Calculated properties

Crystal & Symmetry & Case & observed & Functional & Remark & Result \\
\hline
delafossite InAgO$_{2}$ & - & Cd atom occupying an In lattice site ($\mathrm{Cd_{In}}$), 1 in 7 & - & r2SCAN+D4 & doubtful & total magnetic moment per cell 1 Bohr magnetons \\
monoclinic AlNbO4 & C2/m & Hf substituting for Al, 1 in 6 & - & Hartree-Fock & - & calculated energy gap between occupied and unoccupied states 9.645 eV \\
MoNb$_{2}$TaGe$_{8}$ & Pm, #6 & Ga atom occupying a Ge lattice site ($\mathrm{Ga_{Ge}}$) (site 1 of 8), 1 in 16 & - & DFT-LDA & - & DOS near E$_{F}$ (about ±0.4 eV) 0.537 states/eV per atom \\
AlAu$_{2}$Zr & Fm$\bar{3}$m, #225 & Ti atom occupying a Zr lattice site ($\mathrm{Ti_{Zr}}$), 1 in 8 & - & r2SCAN+rVV10 & - & substitution energy E$_{sub}$ 0.44 eV \\
D022 Al$_{3}$Ta & - & Pb atom occupying an Al lattice site ($\mathrm{Pb_{Al}}$) (site 1 of 2), 1 in 27 & - & HSE06 hybrid DFT & - & substitution energy E$_{sub}$ 2.76 eV \\
GaNbF$_{6}$ & P312, #149 & neutral F vacancy ($\mathrm{V_{F}}$), 24-atom cell, from the pure elements & - & r2SCAN meta-GGA & doubtful: it includes the strain energy of another functional's geometry & E$_{f}$ 4.70 eV \\
GaPt$_{2}$Si & P2$_{1}$/m, #11 & neutral antisite Ga on the Si sublattice ($\mathrm{Ga_{Si}}$), 32-atom cell & - & DFT (PBEsol) & - & DOS near E$_{F}$ (about ±0.4 eV) 0.244 states/eV per atom \\
Ga5N2As3 & C2 & neutral N vacancy, 30-atom cell, from the pure elements & - & SevenNet-l3i5 (machine-learned potential) & - & E$_{f}$ 0.79 eV \\
In3Ga3S2Te4 & Cm & - & - & PET-MAD-S 1.6+D3(BJ) (machine-learned potential) & - & G$_{Hill}$ 12.01 GPa; Young's modulus E in the Hill approximation 30.53 GPa; isotropic Poisson ratio (VRH) 0.271 \\
geikielite (MgTiO3) & R-3 & Hf substituting for Mg, 1 in 8 & undoped MgTiO3 (R-3): band gap 3.7 eV (298 K) & HSE06 hybrid DFT & - & calculated largest energy gap near the Fermi level 4.130 eV; calculated energy gap between occupied and unoccupied states 0.501 eV; total magnetic moment per cell 2 Bohr magnetons; maximum site-projected spin moment 0.306 Bohr magnetons \\
AlZn$_{2}$AgSc$_{4}$ & R$\bar{3}$m, #166 & neutral antisite Sc on the Al sublattice ($\mathrm{Sc_{Al}}$), 32-atom cell & - & r2SCAN meta-GGA & - & DOS near E$_{F}$ (about ±0.4 eV) 0.850 states/eV per atom \\
ScPt2Si2 & P4/nmm & - & - & DFT (PBEsol) & - & DOS near E$_{F}$ (about ±0.4 eV) 0.431 states/eV per atom \\
CdHg2Se2Te & Cmc21 & (100) surface, 19.8 Å film & - & vdW-DF2 & - & VBM depth below vacuum 5.47 eV \\
Ca2MnBiO6 & C2/m & (010) surface, 8.3 Å film & - & DFT (PBEsol) & not the ground state & net magnetic moment μ 0.24 Bohr magnetons per atom \\
MoSn2O6 & P42/mnm & - & - & DFT (PBEsol) & doubtful: the moment doesn't fit the electron count, so bands are partly filled on this k-mesh & DOS near E$_{F}$ (about ±0.4 eV) 0.348 states/eV per atom; spin polarization near the Fermi level 27.24 %; maximum site-projected spin moment 0.708 Bohr magnetons \\
Ta2WB2 & P4/mbm & (100) surface, 9.1 Å film & - & PET-OMat-S (machine-learned potential) & - & γ$_{surf}$ 3.51 J/m² \\
Cd3SnS4 & P4/mmm & Sb substituting for S (next to 5 Cd and 1 Sn), 1 in 16 & - & DFT (PBEsol) & - & DOS near E$_{F}$ (about ±0.4 eV) 0.160 states/eV per atom \\
SnGe & Cm & - & - & HSE06 hybrid DFT & - & DOS near E$_{F}$ (about ±0.4 eV) 0.044 states/eV per atom \\
NiF$_{3}$(11$\bar{2}$0) slab & R$\bar{3}$, #148 & 9.6 Å film & - & HSE06 hybrid DFT & doubtful: the result may owe much to the strain of another method's geometry & calculated VBM–CBM gap 1.41 eV \\
Al$_{5}$In$_{2}$As$_{7}$ & Cm, #8 & neutral Al vacancy ($\mathrm{V_{Al}}$) (site 5 of 5), 42-atom cell & - & DFT (PBEsol) & - & calculated largest energy gap near the Fermi level 0.885 eV; calculated energy gap between occupied and unoccupied states 0.000 eV \\
Ba2RhNi & R3m & (11-20) surface, 4.2 Å film & - & HSE06 hybrid DFT & - & E$_{vac}$ − E$_{F}$ 2.42 eV \\
Ba3FeO4 & R-3c & - & - & r2SCAN+rVV10 & - & maximum site-projected spin moment 3.204 Bohr magnetons \\
Fe$_{2}$NbZrP$_{2}$ & Pmn2$_{1}$, #31 & - & - & HSE06 hybrid DFT & - & DOS near E$_{F}$ (about ±0.4 eV) 0.381 states/eV per atom; energy of mixing ΔE$_{mix}$ (reference states: ZrFeP and NbFeP, both in space group Pnma) 6.539 meV/atom \\
PdCo$_{2}$Fe$_{3}$(110) slab & P4/mmm, #123 & 3.8 Å film & - & r2SCAN meta-GGA & - & net magnetic moment μ 2.20 Bohr magnetons per atom \\